Calculated properties

orthorhombic CsCuO [Cmcm, orthorhombic], temperature: 600, bands: hse06, carriers: holes, doping: 19; strained cells' levels (r²SCAN, without spin-orbit coupling); deformation potential E<sub>def</sub> of the valence band: 2.2 eV